Calculated properties

Calculations on a (10-10)-oriented D019 InTi₃ surface (10.1 Å film) with r²SCAN yield a work function of 4.22 eV.
With r²SCAN, we obtain for neutral C at an interstitial site in CoCrRh₂ in I4/mmm, #139 (32-atom cell, from the pure elements) a formation energy of 0.22 eV.
With r²SCAN, we obtain for neutral antisite Pd on the Cr sublattice in CrNiPdPt in F222, #22 (32-atom cell, from the pure elements) (remark: doubtful: it includes the strain energy of another functional's geometry) a formation energy of 0.77 eV.
With HSE, we obtain for Ba₃In₂O₅Se in P4/mmm, #123 a theoretical band gap of 1.45 eV.